Simulation summary

Task: estimate the HSE06 result for the (010) face of BeZnS2 (Cm) (3.6 Å thick film).
Answer: surface energy 0.37 J/m²

Task: estimate the r²SCAN result for the (11-20) face of V3Cr4 (R3m) (6.1 Å thick film).
Answer: surface energy 3.33 J/m²

Q: What does r²SCAN give for the (100) face of AgCu2Al (Pmmn) (12.9 Å thick film)?
A: The surface energy is 1.32 J/m².

Task: estimate the PBEsol result for the (10-10) face of SrSiV2O8 (P-3) (4.6 Å thick film).
Answer: surface energy 0.80 J/m²